compound & symmetry & system & theory & remark & result \\
\hline
Ga5N4P & Imm2 & - & HSE06 & - & electron effective mass m* 0.17 mₑ \\
tetragonal CaMgTe2 & P4/mmm & - & revM06 & - & calculated band-gap energy 2.21 eV \\
orthorhombic P2Sc3Se & Immm & - & PBEsol & - & average volume per atom 18.6 Å³/atom \\
orthorhombic InSb2Sn & Cmmm & in the AuSnSb2 lattice & PBEsol & doubtful & average Fermi velocity 9.254 10⁵ m/s \\
trigonal CoCu2InPd & P3m1 & - & PET-OMat-S (machine-learned potential) & not the ground state & ΔH_f 0.11 eV per atom \\
rhombohedral CrH6Na3 & R-3 & - & PBEsol & - & electron effective mass m* 0.96 mₑ \\
trigonal As2Ga3In3P4 & P3m1 & - & r2SCAN & - & average volume per atom 23.8 Å³/atom \\
MoMn2Al & Fm-3m & -3% biaxial strain in the (001) plane & PBEsol+DMFT & - & largest paramagnetic-state d-shell local moment at long times 1.301 Bohr magnetons; maximum equal-time d-shell moment 2.392 Bohr magnetons; quasi-particle mass in units of the bare band mass 2.520 \\
A15 GaV3 & Pm-3n & sheared by +3.6% between the [110] and [001] axes & HSE06 & doubtful: the cell isn't fully relaxed & softest optical mode frequency at q = 0 (negative if unstable) -75.92 cm-1 \\
monoclinic Al4Nb4VW3 & P2/m & - & N12 & - & average volume per atom 16.1 Å³/atom \\
orthorhombic AgAl5 & Pmmm & - & MACE-MPA-0 (machine-learned potential) & - & average volume per atom 16.6 Å³/atom \\
monoclinic AsAu2Cs3NaP & Pm & - & PBEsol & doubtful: it relaxed to a cell whose proportions differ from the given one's by over 8% & ΔH_f -0.42 eV per atom \\
CdZn2S2Te & P3m1 & - & PBEsol & - & G_H 23.70 GPa; aggregate Young's modulus Y (VRH) 62.88 GPa; single-crystal elastic constant C11 96.77 GPa; single-crystal elastic constant C12 42.76 GPa; single-crystal elastic constant C13 39.01 GPa \\
tetragonal AsCa4OSb & I4mm & +1.6% (100) biaxial strain & HSE06 & without LO-TO splitting & highest-frequency Γ mode without LO–TO splitting 382 cm-1 \\
Mg2BeS3 & Cc & - & r2SCAN & - & softest optical mode frequency at q = 0 (negative if unstable) 101.5 cm-1; relative permittivity ε_r (electronic contribution, averaged over directions) 4.156; directionally averaged long-wavelength refractive index 2.039 \\
monoclinic MoS3SeTi & Cm & in the TiZrS3Se lattice & HSE03 & - & calculated band-gap energy 0.00 eV \\